Calculations on CaZn2P2 [P-3m1] with PBEsol yield a lowest optical phonon at the zone centre (negative if imaginary) of 92.61 cm⁻¹.
Calculations on NaCdSb [Pnma] (+1.6% biaxial strain in the (001) plane, other dimensions held) with PBEsol yield a lowest optical phonon at the zone centre (negative if imaginary) of 34.13 cm⁻¹.
Calculations on trigonal KAuSeO6 [#149] (at a pressure of 8 GPa) with PBE yield a lowest optical phonon at the zone centre (negative if imaginary) of 157.5 cm⁻¹, a mean electronic relative permittivity of 5.228 and a long-wavelength refractive index (mean over directions) of 2.287.
With PET-OMat-S (machine-learned potential), we obtain for cubic Nb6NiZn [#200] a lowest optical phonon at the zone centre (negative if imaginary) of 90.86 cm⁻¹.
With r2SCAN, we obtain for cubic Sr2CaMoO6 [#225] a lowest optical phonon at the zone centre (negative if imaginary) of -183.5 cm⁻¹.
With PBEsol, we obtain for Mg2ZnO3 [P-3m1] (+3% biaxial strain in the (0001) plane, other dimensions held) a lowest optical phonon at the zone centre (negative if imaginary) of 116.2 cm⁻¹, a mean electronic relative permittivity of 3.856, a long-wavelength refractive index (mean over directions) of 1.964 and a birefringence (extraordinary less ordinary index) of -0.036.
With SevenNet-0+D3(BJ) (machine-learned potential), we obtain for rhombohedral NaVS3 [#161] a lowest optical phonon at the zone centre (negative if imaginary) of 75.25 cm⁻¹.
With PET-OMat-S (machine-learned potential), we obtain for TiVO4 [Pc] a lowest optical phonon at the zone centre (negative if imaginary) of 40.92 cm⁻¹.
With PET-MAD-S 1.6 (machine-learned potential), we obtain for trigonal CuInNF [#156] a lowest optical phonon at the zone centre (negative if imaginary) of -108.6 cm⁻¹.
With r2SCAN, we obtain for Pb4SSe3 [P4/mmm] (-1.5% uniaxial strain along [001]) a lowest optical phonon at the zone centre (negative if imaginary) of -42.66 cm⁻¹.
Calculations on HfV3O8 [C2/m] with PET-OMat-S (machine-learned potential) yield a lowest optical phonon at the zone centre (negative if imaginary) of 23.00 cm⁻¹.
Calculations on cubic AlSb [#216] (+3% equibiaxial strain in (001)) with PBE yield a lowest optical phonon at the zone centre (negative if imaginary) of 290.3 cm⁻¹.
With LDA, we obtain for hexagonal BAs [#194] (ε_biax = +1% in the (0001) plane, all other strains zero) a lowest optical phonon at the zone centre (negative if imaginary) of 23.24 cm⁻¹.
Calculations on cubic Cs2CuYBr6 [#225] with MACE-MPA-0 (machine-learned potential) yield a lowest optical phonon at the zone centre (negative if imaginary) of 22.30 cm⁻¹.
With MACE-MPA-0+D3(BJ) (machine-learned potential), we obtain for Mg4ZrTiO8 [C2/m] a lowest optical phonon at the zone centre (negative if imaginary) of 60.16 cm⁻¹.
With PBEsol, we obtain for In2GaP3 [Imm2] a lowest optical phonon at the zone centre (negative if imaginary) of 64.86 cm⁻¹.
Calculations on zinc-blende CdTe [F-43m] (+3% shear strain between [110] and [001]) with PBEsol yield a lowest optical phonon at the zone centre (negative if imaginary) of 141.1 cm⁻¹.
Calculations on rhombohedral PtCo3Si4 [#146] with MACE-MPA-0 (machine-learned potential) yield a lowest optical phonon at the zone centre (negative if imaginary) of 102.5 cm⁻¹.
Calculations on rhombohedral TiBiMn2O6 [#146] with SevenNet-0 (machine-learned potential) yield a lowest optical phonon at the zone centre (negative if imaginary) of -174.6 cm⁻¹.
Calculations on rhombohedral GaAlSb2 [#160] with PBE yield a lowest optical phonon at the zone centre (negative if imaginary) of 47.40 cm⁻¹.
Calculations on monoclinic Bi2RuFeO6 [#12] with PET-OMat-S (machine-learned potential) yield a lowest optical phonon at the zone centre (negative if imaginary) of -242.1 cm⁻¹.
Calculations on trigonal GaBP2 [#156] (-1% equibiaxial strain in (0001)) with SevenNet-0 (machine-learned potential) yield a lowest optical phonon at the zone centre (negative if imaginary) of 145.2 cm⁻¹.
Calculations on cubic NaI [#225] (+2.4% equibiaxial strain in (110)) with PBEsol yield a lowest optical phonon at the zone centre (negative if imaginary) of 95.31 cm⁻¹, a mean electronic relative permittivity of 3.433 and a long-wavelength refractive index (mean over directions) of 1.853. When NaI (Fm-3m) is measured, the refractive index is 1.775 (undoped). When unstrained NaI (NaCl type, Fm-3m) is measured, the electronic permittivity is 3.03 (infrared reflectivity oscillator fit).
With rigid-ion Morse (force field), we obtain for rhombohedral MgZnO2 [#166] (ε_biax = +1.5% in the (0001) plane, all other strains zero) a lowest optical phonon at the zone centre (negative if imaginary) of 177.7 cm⁻¹.